When a sheet of GeSb2SeTe3 in R3m, No. 160 (1 layer) is calculated with r2SCAN+rVV10, the computed E_g is 0.43 eV.
We ran SCAN on the (010) Al3As3Ga2P2 surface in Cm, No. 8 (4.0 Å film) and found that its computed E_g is 2.14 eV.